- monoclinic RuCoSr₃O₆ in C2/c, No. 15, (001) surface plane, outermost layer O, subsurface SrCo, from the bulk band edges: r2SCAN+U ionization energy 3.18 eV
- AgCd2GaSe4 in I-42m, (110) surface, ending in Se over 2 Cd, from the bulk band edges: HSE06 ionization energy 6.17 eV
- Cu2ZnSiSe2S2 in C2, (100) surface, ending in half a plane of Cu over SeS, from the bulk band edges: r2SCAN ionization energy 4.71 eV
- trigonal CuMgYP₂ in P3m1, No. 156, (101̄2) surface plane, outermost layer P, subsurface YCu, from the bulk band edges: r2SCAN ionization energy 4.02 eV
- orthorhombic VBiCa₂O₆ in Cmc2₁, No. 36, (010) surface plane, outermost layer half a plane of O, subsurface VO, from the bulk band edges: HSE06 ionization energy 7.39 eV
- Y2Si2O7 in Pnma, (010) surface, ending in Y over 2 O, from the bulk band edges: HSE06 ionization energy 5.28 eV
- orthorhombic AlCuTeS in I2₁2₁2₁, No. 24, (011) surface plane, outermost layer Cu, subsurface Te, from the bulk band edges: HSE06 ionization energy 5.53 eV
- beta-Zr₂O₉P₂, (100) surface plane, outermost layer 2 O, subsurface Zr₂O₅P₂, from the bulk band edges: r2SCAN ionization energy 8.16 eV